Ca4BiSeSI (I-4m2); PBEsol; E_form -1.6 eV per atom
SrYZn2Ga2 (P-3m1, No. 164); r2SCAN; E_form -0.6 eV per atom
BaSr3H6Br2 (Cm, No. 8); r2SCAN; E_form -1.2 eV per atom
Rb2YScS4 (P2/m, No. 10); PBEsol; E_form -1.8 eV per atom
Si5C4Ge (I-4m2, No. 119); r2SCAN+rVV10 (remark: doubtful: it includes the strain energy of another functional's geometry); E_form 0.0 eV per atom
Zr2VTiSi4 (Pm, No. 6); HSE06 (remark: doubtful: it includes the strain energy of another functional's geometry); E_form -0.8 eV per atom
Sr4GeSI2 (P2/m, No. 10); PBEsol; E_form -1.5 eV per atom
Mg3ZnSe4 (I-42m, No. 121); r2SCAN+rVV10; E_form -1.3 eV per atom